Simulation summary

LAK on r²SCAN geometries predicts that an O atom (bonded to 1 In and 2 Ga; 3.18 Å from the defect) at an O vacancy (charge +2; the missing O was bonded to 1 In, 1 Ga and 1 Zn; nearest metals Zn at 2.0 Å, In at 2.3 Å, Ga at 2.5 Å, Zn at 3.1 Å and In at 3.3 Å) in amorphous phase of InGaZnO4 (270 K/ps quench) (remark: such values missed their lab check; a learned potential made the glass) has a ¹⁷O quadrupole coupling constant (C_Q) of 3.89 MHz.
HSE06 on r²SCAN geometries gives a Ga atom (with a share of the trapped electrons; neighbours O at 1.87, 1.89 and 1.97 Å; nearest metal Ga at 2.38 Å; 3.97 Å from the defect) at interstitial H (charge -1; as a hydroxyl; nearest metals Ga at 2.4 Å, Ga at 2.4 Å, Ga at 2.5 Å, Ga at 2.5 Å and Ga at 2.6 Å) in amorphous GaZnO_x (Ga/Zn = 2/1) (remark: such values missed their lab check; a learned potential made the glass; metals trap two of the electrons, and in HSE06 such forms are almost never as stable as charge +1) a ⁷¹Ga quadrupolar coupling constant C_Q of 30.4 MHz and a quadrupolar asymmetry parameter ηQ of 0.36.
r²SCAN on r²SCAN+rVV10 geometries gives a surface Ru atom (bonded to 9 Ru, and to As of the adsorbate; 1.2 Å below the adsorbate-free surface's top heavy atom) beside intact adsorbed AsH3 on Ru(0001), with a quarter layer of O in hcp hollows (2×2) (coverage 0.99 per nm²) (remark: at best metastable, as a reacted form is lower) a Bader effective charge of ruthenium in the ground state of -0.06 e and a QTAIM charge of Ru in the presence of the core hole, including the hole's charge of -0.35 e.
rev-vdW-DF2 gives CF3C(O)CCO* on Ir(211) a shortest interfacial O–Ir bond, adsorbate O to surface Ir of 2.10 Å, a shortest interfacial C–Ir bond, adsorbate C to surface Ir of 2.01 Å, a d_max(O-C) within the adsorbate of 1.27 Å, a d_max(C-C) within the adsorbate of 1.53 Å and a d_max(C-F) within the adsorbate of 1.35 Å.